[r2SCAN] ordered Hf₀.₅Zr₀.₅O₂ (P-1, No. 2), cadmium-on-hafnium substitution (Cd_Hf), an ordered alloy (remark: this charge state isn't settled): Q_Bader(Cd), q = +1 = 1.36 e
[r2SCAN+rVV10] Ge4SeS3 (P-1), Cd on Ge's site, an ordered alloy, on the 2i site with 3 S neighbours at a mean 2.44 Å: Q_Bader(Cd), q = 0 = 0.91 e